Computed values

BaMnO3 (space group P63mc) was studied in MACE-MPA-0 (machine-learned potential) (remark: not the ground state), where its energy relative to the P63cm structure equals 4.970 meV/atom.